Crystal & Space group & Method & Result \\
\hline
monoclinic Cl₄LaRa & C2/c & r²SCAN+rVV10 & PDOS(E_F) of radium 6d orbitals per eV per atom of Ra 0.010; PDOS(E_F) of lanthanum 5d orbitals per eV per atom of La 0.18; PDOS(E_F) of lanthanum 4f orbitals per eV per atom of La 0.14; PDOS(E_F) of chlorine 3p orbitals per eV per atom of Cl 0.002 \\
trigonal AgAl₂CaZn₂ & P3̄m1 & r2SCAN meta-GGA & PDOS(E_F) of calcium 3d orbitals per eV per atom of Ca 0.51; PDOS(E_F) of silver 4d orbitals per eV per atom of Ag 0.050; PDOS(E_F) of zinc 3d orbitals per eV per atom of Zn 0.010; PDOS(E_F) of aluminum 3p orbitals per eV per atom of Al 0.40 \\
cubic As₃Au₃Ba & Pm3̄n & r²SCAN+rVV10 & PDOS(E_F) of barium 5d orbitals per eV per atom of Ba 0.13; PDOS(E_F) of gold 5d orbitals per eV per atom of Au 0.14; PDOS(E_F) of arsenic 4s orbitals per eV per atom of As 0.023; PDOS(E_F) of arsenic 4p orbitals per eV per atom of As 0.47 \\
hexagonal PdS₈Ta₄ & P6₃/mmc & r2SCAN meta-GGA & PDOS(E_F) of palladium 4d orbitals per eV per atom of Pd 0.88; PDOS(E_F) of tantalum 5d orbitals per eV per atom of Ta 0.76; PDOS(E_F) of sulfur 3p orbitals per eV per atom of S 0.20 \\
Ti2AlSn & I-4m2 & r2SCAN meta-GGA & PDOS(E_F) of titanium 3d orbitals per eV per atom of Ti 1.03; PDOS(E_F) of aluminum 3p orbitals per eV per atom of Al 0.14; PDOS(E_F) of tin 5s orbitals per eV per atom of Sn 0.010; PDOS(E_F) of tin 5p orbitals per eV per atom of Sn 0.11 \\
orthorhombic Cu₃Ga₄Sc₂ & Cmce & r2SCAN meta-GGA & PDOS(E_F) of scandium 3d orbitals per eV per atom of Sc 1.19; PDOS(E_F) of copper 3d orbitals per eV per atom of Cu 0.13; PDOS(E_F) of gallium 4s orbitals per eV per atom of Ga 0.045; PDOS(E_F) of gallium 4p orbitals per eV per atom of Ga 0.38 \\
tetragonal Ag₄AlZn₄ & I4/mmm & r2SCAN meta-GGA & PDOS(E_F) of silver 4d orbitals per eV per atom of Ag 0.031; PDOS(E_F) of zinc 3d orbitals per eV per atom of Zn 0.004; PDOS(E_F) of aluminum 3p orbitals per eV per atom of Al 0.33 \\
orthorhombic CoNiPt₂ & Cmmm & r2SCAN meta-GGA & PDOS(E_F) of cobalt 3d orbitals per eV per atom of Co 0.67; PDOS(E_F) of nickel 3d orbitals per eV per atom of Ni 1.00; PDOS(E_F) of platinum 5d orbitals per eV per atom of Pt 0.40 \\
tetragonal GePd₇Sb₂ & I4/mmm & r2SCAN meta-GGA & PDOS(E_F) of palladium 4d orbitals per eV per atom of Pd 0.14; PDOS(E_F) of germanium 4s orbitals per eV per atom of Ge 0.026; PDOS(E_F) of germanium 4p orbitals per eV per atom of Ge 0.31; PDOS(E_F) of antimony 5s orbitals per eV per atom of Sb 0.021; PDOS(E_F) of antimony 5p orbitals per eV per atom of Sb 0.32 \\
Ni2CuZn & I4/mmm & r2SCAN meta-GGA & PDOS(E_F) of nickel 3d orbitals per eV per atom of Ni 0.76; PDOS(E_F) of copper 3d orbitals per eV per atom of Cu 0.17; PDOS(E_F) of zinc 3d orbitals per eV per atom of Zn 0.013 \\
orthorhombic AsGe₃Te₄ & Imm2 & r²SCAN+rVV10 & PDOS(E_F) of germanium 4s orbitals per eV per atom of Ge 0.028; PDOS(E_F) of germanium 4p orbitals per eV per atom of Ge 0.27; PDOS(E_F) of arsenic 4s orbitals per eV per atom of As 0.015; PDOS(E_F) of arsenic 4p orbitals per eV per atom of As 0.92; PDOS(E_F) of tellurium 5s orbitals per eV per atom of Te 0.034; PDOS(E_F) of tellurium 5p orbitals per eV per atom of Te 0.13 \\
YPd4In2Ga & R-3m & r2SCAN meta-GGA & PDOS(E_F) of yttrium 4d orbitals per eV per atom of Y 0.61; PDOS(E_F) of palladium 4d orbitals per eV per atom of Pd 0.23; PDOS(E_F) of indium 5s orbitals per eV per atom of In 0.092; PDOS(E_F) of indium 5p orbitals per eV per atom of In 0.43; PDOS(E_F) of gallium 4s orbitals per eV per atom of Ga 0.093; PDOS(E_F) of gallium 4p orbitals per eV per atom of Ga 0.24 \\
SrMg2Ir2 & I4/mmm & r2SCAN meta-GGA & PDOS(E_F) of strontium 4d orbitals per eV per atom of Sr 0.055; PDOS(E_F) of iridium 5d orbitals per eV per atom of Ir 0.32 \\
tetragonal Pr₅Si₃ & I4/mcm & r2SCAN meta-GGA & PDOS(E_F) of praseodymium 5d orbitals per eV per atom of Pr 0.81; PDOS(E_F) of silicon 3p orbitals per eV per atom of Si 0.15 \\
tetragonal As₂NbTi₂ & P4/mbm & r2SCAN meta-GGA & PDOS(E_F) of titanium 3d orbitals per eV per atom of Ti 0.73; PDOS(E_F) of niobium 4d orbitals per eV per atom of Nb 1.04; PDOS(E_F) of arsenic 4s orbitals per eV per atom of As 0.015; PDOS(E_F) of arsenic 4p orbitals per eV per atom of As 0.12 \\
orthorhombic AuCr₂Pd₆ & Fmmm & r2SCAN meta-GGA & PDOS(E_F) of chromium 3d orbitals per eV per atom of Cr 1.31; PDOS(E_F) of palladium 4d orbitals per eV per atom of Pd 0.77; PDOS(E_F) of gold 5d orbitals per eV per atom of Au 0.25 \\
tetragonal Au₁₂GaMg₃ & P4/mmm & r2SCAN meta-GGA & PDOS(E_F) of gold 5d orbitals per eV per atom of Au 0.092; PDOS(E_F) of gallium 4s orbitals per eV per atom of Ga 0.16; PDOS(E_F) of gallium 4p orbitals per eV per atom of Ga 0.55 \\
tetragonal P₂SbSr₄ & I4̄2d & r²SCAN+rVV10 & PDOS(E_F) of strontium 4d orbitals per eV per atom of Sr 0.31; PDOS(E_F) of antimony 5s orbitals per eV per atom of Sb 0.010; PDOS(E_F) of antimony 5p orbitals per eV per atom of Sb 1.89; PDOS(E_F) of phosphorus 3p orbitals per eV per atom of P 1.31 \\
tetragonal FeGeLaN & P4/nmm & r2SCAN meta-GGA & PDOS(E_F) of lanthanum 5d orbitals per eV per atom of La 0.25; PDOS(E_F) of lanthanum 4f orbitals per eV per atom of La 0.049; PDOS(E_F) of iron 3d orbitals per eV per atom of Fe 0.63; PDOS(E_F) of germanium 4s orbitals per eV per atom of Ge 0.019; PDOS(E_F) of germanium 4p orbitals per eV per atom of Ge 0.23; PDOS(E_F) of nitrogen 2p orbitals per eV per atom of N 0.062 \\
tetragonal Ca₈MgN₄ & I4/m & r2SCAN meta-GGA & PDOS(E_F) of calcium 3d orbitals per eV per atom of Ca 0.18; PDOS(E_F) of nitrogen 2p orbitals per eV per atom of N 0.069 \\
hexagonal SSc & P6₃/mmc & r2SCAN meta-GGA & PDOS(E_F) of scandium 3d orbitals per eV per atom of Sc 0.92; PDOS(E_F) of sulfur 3p orbitals per eV per atom of S 0.037 \\
tetragonal SeTiZr & P4/nmm & r2SCAN meta-GGA & PDOS(E_F) of zirconium 4d orbitals per eV per atom of Zr 0.61; PDOS(E_F) of titanium 3d orbitals per eV per atom of Ti 0.63; PDOS(E_F) of selenium 4p orbitals per eV per atom of Se 0.071 \\
Cs4KCd3F12 & Im-3m & r2SCAN meta-GGA & PDOS(E_F) of cadmium 4d orbitals per eV per atom of Cd 0.44; PDOS(E_F) of fluorine 2p orbitals per eV per atom of F 0.40 \\
YbZnF4 & P21/c & r2SCAN meta-GGA & PDOS(E_F) of ytterbium 5d orbitals per eV per atom of Yb 0.013; PDOS(E_F) of ytterbium 4f orbitals per eV per atom of Yb 5.47; PDOS(E_F) of zinc 3d orbitals per eV per atom of Zn 0.001; PDOS(E_F) of fluorine 2p orbitals per eV per atom of F 0.015 \\
orthorhombic ordered Mg₀.₅Zn₀.₅Ga₇ & Cmmm & r2SCAN meta-GGA & PDOS(E_F) of zinc 3d orbitals per eV per atom of Zn 0.011; PDOS(E_F) of gallium 4s orbitals per eV per atom of Ga 0.12; PDOS(E_F) of gallium 4p orbitals per eV per atom of Ga 0.26 \\
tetragonal Hf₄N₄V & I4/m & r2SCAN meta-GGA & PDOS(E_F) of hafnium 5d orbitals per eV per atom of Hf 0.35; PDOS(E_F) of vanadium 3d orbitals per eV per atom of V 0.83; PDOS(E_F) of nitrogen 2p orbitals per eV per atom of N 0.070 \\
LaNiRhSnAs & P4/nmm & r2SCAN meta-GGA & PDOS(E_F) of arsenic 4s orbitals per eV per atom of As 0.026; PDOS(E_F) of arsenic 4p orbitals per eV per atom of As 0.37 \\
monoclinic Cu₃Ge₂Zr & C2/m & r2SCAN meta-GGA & PDOS(E_F) of zirconium 4d orbitals per eV per atom of Zr 0.63; PDOS(E_F) of copper 3d orbitals per eV per atom of Cu 0.076; PDOS(E_F) of germanium 4s orbitals per eV per atom of Ge 0.015; PDOS(E_F) of germanium 4p orbitals per eV per atom of Ge 0.20 \\
Tb2Ir3Ge5 & Ibam & r2SCAN meta-GGA & PDOS(E_F) of terbium 5d orbitals per eV per atom of Tb 0.41; PDOS(E_F) of iridium 5d orbitals per eV per atom of Ir 0.35; PDOS(E_F) of germanium 4s orbitals per eV per atom of Ge 0.032; PDOS(E_F) of germanium 4p orbitals per eV per atom of Ge 0.23 \\
monoclinic PaRb₃S₆Y₂ & C2/m & r²SCAN+rVV10 & PDOS(E_F) of yttrium 4d orbitals per eV per atom of Y 0.97; PDOS(E_F) of protactinium 6d orbitals per eV per atom of Pa 0.65; PDOS(E_F) of protactinium 5f orbitals per eV per atom of Pa 2.32; PDOS(E_F) of sulfur 3p orbitals per eV per atom of S 0.061 \\
cubic Co₄TaZn & F4̄3m & r2SCAN meta-GGA & PDOS(E_F) of tantalum 5d orbitals per eV per atom of Ta 0.61; PDOS(E_F) of cobalt 3d orbitals per eV per atom of Co 1.25; PDOS(E_F) of zinc 3d orbitals per eV per atom of Zn 0.015 \\
monoclinic Ir₃Se₂Te₄ & C2/m & r2SCAN meta-GGA & PDOS(E_F) of iridium 5d orbitals per eV per atom of Ir 0.19; PDOS(E_F) of tellurium 5s orbitals per eV per atom of Te 0.022; PDOS(E_F) of tellurium 5p orbitals per eV per atom of Te 0.10; PDOS(E_F) of selenium 4p orbitals per eV per atom of Se 0.20 \\